Computed values

[MACE-MPA-0 (machine-learned potential)] Nb4MnC2S4 [P2/m]: mean atomic volume = 15.2 A^3/atom
[PBE+D3(BJ)] In4Se3S [R3m]: mean atomic volume = 28.5 A^3/atom
[r²SCAN] orthorhombic NiRu2 [Immm]: calculated band-gap energy = 0.00 eV
[r²SCAN] tetragonal Sr2RuSnO6 [I4/m], P = 2.5 GPa: maximum atom-resolved spin moment = 1.143 μB